Simulation summary

compound & case & theory & remark & result \\
\hline
otherwise H-saturated Si(110) & reaction SiHCl3(g) → SiCl3* + H* (dissociative adsorption) at two top atoms that face each other across a trough (bare Si and bare Si), 1.25 nm² supercell & RPBE//r²SCAN+rVV10 & r2SCAN+rVV10 missed its lab check on barriers & energy barrier measured from the adsorbed state 0.37 eV; apparent activation energy (TS relative to the separated reactants) 0.65 eV; reverse barrier 2.16 eV; overall reaction barrier, maximum energy rise from any state to a subsequent state 0.65 eV \\
(0001) surface of β-Si3N4 covered with NH2 (6.0 nm⁻²) and NH (6.0 nm⁻²) & reaction N-H* + BMe3 → N-BMe2* + CH4 (first ligand exchange), cell area 1.50 nm² & rev-vdW-DF2//r²SCAN+rVV10 & r2SCAN+rVV10 missed its lab check on barriers & reaction barrier with respect to the adsorbed initial state 1.46 eV; ΔE‡ relative to separated reactants 0.64 eV; back-reaction barrier from the surface-bound products 2.14 eV; overall barrier height including desorption, max(Ej − Ei) over all states i and later states j 1.46 eV \\
Ge(111), with one H on each top Ge atom & etch step (*Ge)Si(OH)3 + HCl(g) → *GeH + SiCl(OH)3(g) (HCl breaking the last Si-Ge back bond), 1.25 nm² cell & HSE06-D3(BJ)//r²SCAN+rVV10 & r2SCAN+rVV10 missed its lab check on barriers & activation energy Ea with respect to the adsorbed reactant state 1.28 eV; E(TS) − E(separated reactants) 0.89 eV; energy barrier for the back reaction from the adsorbed product complex 1.70 eV \\
ScF3(100) at its fivefold site & ligand transfer F* + BCl3 → Cl* + BFCl2, which hands Cl to a top Sc atom (originally bonded to 5 F; already with 1 Cl in place of as many F), 1.62 nm² cell & rev-vdW-DF2//r²SCAN+rVV10 & r2SCAN+rVV10 missed its lab check on barriers; a higher saddle may lie on the way; a lower path may exist; other bonds change too; the barrier may be largely the molecule's release from another site; the saddle covers only part of the step; the saddle may be that of another motion & energy barrier from the adsorbed state 0.84 eV; energy of the transition state relative to the isolated reactants -0.23 eV; backward barrier from an intermediate 0.68 eV \\
SiO2(101) (α-cristobalite, 4.9 single silanols/nm²) & reaction O-H* + Al(OiPr)3 → O-Al(OiPr)2* + iPrOH (first ligand exchange), cell area 1.63 nm² & RPBE//r²SCAN+rVV10 & r2SCAN+rVV10 missed its lab check on barriers & reaction barrier with respect to the adsorbed initial state 0.26 eV; ΔE‡ relative to separated reactants -0.35 eV; back-reaction barrier from the surface-bound products 0.78 eV; overall barrier height including desorption, max(Ej − Ei) over all states i and later states j 0.42 eV \\
hydroxylated wurtzite ZnO(10-10), with 3.0 terminal OH, 3.0 bridging OH and 3.0 H2O per nm² & reaction O-H* + WF6 → O-WF5* + HF (first ligand exchange), 1.34 nm² cell & ωB97M-V//r²SCAN+rVV10 & r2SCAN+rVV10 missed its lab check on barriers; other bonds change too & energy barrier measured from the adsorbed state 1.29 eV; apparent activation energy (TS relative to the separated reactants) -0.67 eV; reverse barrier height with respect to the products in their adsorbed state 0.67 eV; energetic span δE, max(Ej − Ei) with state j after state i, desorption included 1.29 eV \\
bare a-HfO2 & etch step COF2(g) → COF (on 1 Hf and 1 O) + F (on 2 Hf), with the surface's O-Hf formed, and Hf-O and O-Hf parted (COF2 breaking its C-F bond), 1.19 nm² supercell & r²SCAN+rVV10 & not checked against measurements; no saddle was found; one patch of a glass that a learned potential made; the barrier from the intact adsorbed state is unknown & activation energy referenced to the starting configuration of the path 0.00 eV \\
bare a-Al2O3 & ligand transfer O* + COF2 → O-COF* + F*, which hands F to a top Al atom (originally bonded to 3 O), 1.11 nm² supercell & RPBE//r²SCAN+rVV10 & not checked against measurements; a higher saddle may lie on the way; one patch of a glass that a learned potential made; the saddle covers only a later part of the step & energy barrier from the adsorbed state 0.23 eV; energy of the transition state relative to the isolated reactants -0.34 eV \\